Ca2CdTeO6 [#146] | PBEsol | shear modulus (Hill average): 42.61 GPa | Young's modulus (Hill average): 113.7 GPa | elastic constant C11: 210.1 GPa | elastic constant C12: 116.5 GPa | elastic constant C13: 74.78 GPa
zinc copper silicide ZnCuSi [#216] | SevenNet-l3i5 (machine-learned potential) | shear modulus (Hill average): 20.33 GPa | Young's modulus (Hill average): 56.61 GPa | elastic constant C11: 103.6 GPa | elastic constant C12: 79.12 GPa | elastic constant C44: 28.61 GPa | Poisson's ratio (Hill average): 0.392
PbGe2Si2 [#160] | PET-OMAD-S (machine-learned potential) | shear modulus (Hill average): 28.06 GPa | Young's modulus (Hill average): 72.66 GPa | elastic constant C11: 99.86 GPa | elastic constant C12: 38.25 GPa | elastic constant C13: 35.83 GPa | elastic constant C33: 112.4 GPa
InGa3TeSeS2 [#8] | rVV10 | shear modulus (Hill average): 14.49 GPa | Young's modulus (Hill average): 37.08 GPa | highest zone-centre vibration of the computed cell: 304.8 cm⁻¹ | energy of mixing from Ga4TeSeS2 and In4TeSeS2 in the Cm structure: 17.31 meV/atom | Poisson's ratio (Hill average): 0.280
yttrium indium gallium selenide Y4InGa3Se2 [#6] | PET-OMAD-S (machine-learned potential) | shear modulus (Hill average): 47.09 GPa | Young's modulus (Hill average): 116.7 GPa | highest zone-centre vibration of the computed cell: 256.8 cm⁻¹ | energy of mixing from Y2Ga2Se and Y2In2Se in the R-3m structure: 11.28 meV/atom | Poisson's ratio (Hill average): 0.239 | longitudinal speed of sound in a polycrystal: 4.692 km/s
Pt-Au-Al compound Pt2AuAl [#123] | MACE-MPA-0 (machine-learned potential) | shear modulus (Hill average): 65.16 GPa | Young's modulus (Hill average): 176.5 GPa | elastic constant C11: 268.7 GPa | elastic constant C12: 163.2 GPa | elastic constant C13: 174.2 GPa | elastic constant C33: 260.0 GPa
AlB4As5 [#160] | PET-OMat-S (machine-learned potential) | shear modulus (Hill average): 78.91 GPa | Young's modulus (Hill average): 188.9 GPa | elastic constant C11: 203.1 GPa | elastic constant C12: 34.45 GPa | elastic constant C13: 53.25 GPa | elastic constant C33: 257.9 GPa
CaTa2O6 [C2/m] | PBEsol | shear modulus (Hill average): 53.81 GPa | Young's modulus (Hill average): 137.8 GPa | Poisson's ratio (Hill average): 0.280 | longitudinal speed of sound in a polycrystal: 5.128 km/s | transverse speed of sound in a polycrystal: 2.834 km/s
AlVO4 [C2/m] | HSE12 | shear modulus (Hill average): 88.11 GPa | Young's modulus (Hill average): 225.3 GPa | Poisson's ratio (Hill average): 0.278 | longitudinal speed of sound in a polycrystal: 8.753 km/s | transverse speed of sound in a polycrystal: 4.851 km/s | elastic Debye temperature: 735.0 K
Ta-Pd compound Ta3Pd [#223] | EAM (force field) | shear modulus (Hill average): 48.31 GPa | Young's modulus (Hill average): 132.9 GPa | elastic constant C11: 301.4 GPa | elastic constant C12: 116.7 GPa | elastic constant C44: 30.34 GPa | Poisson's ratio (Hill average): 0.376
scandium gallium nitride Sc2GaN3 [#71] | r²SCAN | shear modulus (Hill average): 131.7 GPa | Young's modulus (Hill average): 327.9 GPa | Poisson's ratio (Hill average): 0.245 | longitudinal speed of sound in a polycrystal: 8.706 km/s | transverse speed of sound in a polycrystal: 5.062 km/s
CaMgZnWO6 [#146] | PET-OMAD-S (machine-learned potential) | shear modulus (Hill average): 51.29 GPa | Young's modulus (Hill average): 136.8 GPa | elastic constant C11: 236.7 GPa | elastic constant C12: 110.9 GPa | elastic constant C13: 85.92 GPa | elastic constant C33: 203.6 GPa
YInSc2Al2N6 [#8] | MACE-MPA-0 (machine-learned potential) | shear modulus (Hill average): 105.0 GPa | Young's modulus (Hill average): 263.7 GPa | highest zone-centre vibration of the computed cell: 612.4 cm⁻¹ | energy of mixing from YScAlN3 and InScAlN3 in the C2/m structure: 2.625 meV/atom | Poisson's ratio (Hill average): 0.255 | longitudinal speed of sound in a polycrystal: 7.787 km/s
Ti4Pt4SiGe3 [#215] | PBEsol | shear modulus (Hill average): 66.78 GPa | Young's modulus (Hill average): 177.3 GPa | highest zone-centre vibration of the computed cell: 340.4 cm⁻¹ | energy of mixing from TiPtGe and TiPtSi in the F-43m structure: -1.111 meV/atom | Poisson's ratio (Hill average): 0.328 | longitudinal speed of sound in a polycrystal: 5.141 km/s
Al3P2As [#119] | MACE-MPA-0 (machine-learned potential) | shear modulus (Hill average): 42.04 GPa | Young's modulus (Hill average): 109.7 GPa | elastic constant C11: 159.2 GPa | elastic constant C12: 44.91 GPa | elastic constant C13: 76.21 GPa | elastic constant C33: 127.4 GPa
CsMgAgTe2 [I-4m2] | PET-OMAD-S+D3(BJ) (machine-learned potential) | shear modulus (Hill average): 16.14 GPa | Young's modulus (Hill average): 40.84 GPa | elastic constant C11: 56.00 GPa | elastic constant C12: 16.53 GPa | elastic constant C13: 19.78 GPa | elastic constant C33: 39.30 GPa
yttrium tin arsenide Y3SnAs4 [#221] | PET-OMAD-S (machine-learned potential) | shear modulus (Hill average): 35.63 GPa | Young's modulus (Hill average): 92.28 GPa | highest zone-centre vibration of the computed cell: 191.5 cm⁻¹ | energy of mixing from SnAs and YAs in the Fm-3m structure: 78.88 meV/atom | Poisson's ratio (Hill average): 0.295 | longitudinal speed of sound in a polycrystal: 4.548 km/s
SrBaNI [P-3m1] | vdW-DF-cx | shear modulus (Hill average): 26.00 GPa | Young's modulus (Hill average): 66.03 GPa | elastic constant C11: 78.50 GPa | elastic constant C12: 32.90 GPa | elastic constant C13: 28.41 GPa
V4ZnC2Sb [P-6m2] | SevenNet-0 (machine-learned potential) | shear modulus (Hill average): 44.85 GPa | Young's modulus (Hill average): 121.2 GPa | elastic constant C11: 204.2 GPa | elastic constant C12: 125.8 GPa | elastic constant C13: 95.80 GPa | elastic constant C33: 183.0 GPa
rubidium copper gold carbide Rb2CuAuC4 [#47] | PET-OMat-S (machine-learned potential) | shear modulus (Hill average): 12.90 GPa | Young's modulus (Hill average): 33.81 GPa | highest zone-centre vibration of the computed cell: 1986 cm⁻¹ | energy of mixing from RbCuC2 and RbAuC2 in the P42/mmc structure: 0.438 meV/atom | Poisson's ratio (Hill average): 0.311 | longitudinal speed of sound in a polycrystal: 3.559 km/s
Cr-Ni-Pd compound Cr8NiPd [#65] | MACE-MPA-0 (machine-learned potential) (remark: doubtful: the cell is unstable against strain in DFT) | shear modulus (Hill average): 65.83 GPa | Young's modulus (Hill average): 176.5 GPa | Poisson's ratio (Hill average): 0.341 | longitudinal speed of sound in a polycrystal: 5.846 km/s | transverse speed of sound in a polycrystal: 2.875 km/s | elastic Debye temperature: 418.5 K
Ta4CoSi [I422] | MACE-MPA-0 (machine-learned potential) | shear modulus (Hill average): 93.15 GPa | Young's modulus (Hill average): 247.8 GPa | elastic constant C11: 401.8 GPa | elastic constant C12: 212.8 GPa | elastic constant C13: 173.1 GPa | elastic constant C33: 300.3 GPa
Li2HgSnTeSe3 [#8] | PET-OMat-S (machine-learned potential) | shear modulus (Hill average): 12.66 GPa | Young's modulus (Hill average): 33.09 GPa | Poisson's ratio (Hill average): 0.307 | longitudinal speed of sound in a polycrystal: 2.994 km/s | transverse speed of sound in a polycrystal: 1.581 km/s | elastic Debye temperature: 172.1 K
NaAuTe [F-43m] | LDA | shear modulus (Hill average): 24.57 GPa | Young's modulus (Hill average): 64.77 GPa | elastic constant C11: 84.08 GPa | elastic constant C12: 46.96 GPa | elastic constant C44: 29.64 GPa | Poisson's ratio (Hill average): 0.318